| Crystal | Case | Method | Remark | C_Q(¹¹⁵In) [MHz] |
|---|---|---|---|---|
| InGaZnO4 (amorphous, quench rate = 270 K/ps) | In atom (bonded to 5 O and 1 H; to 6 O without the defect; 1.93 Å from the defect) at an O vacancy holding one H (charge -1; as H on metal; the missing O was bonded to 1 In, 1 Ga and 1 Zn; nearest metals Zn at 1.6 Å, In at 2.0 Å, Ga at 2.5 Å, Zn at 3.1 Å and Zn at 3.5 Å) | LAK on r2SCAN geometries | such values missed their lab check, which had only other elements; a learned potential made the glass; it may ionize in a larger cell; metals trap two of the electrons, and in HSE06 such forms are almost never as stable as charge +1; includes a lasting rearrangement of the glass | 189 |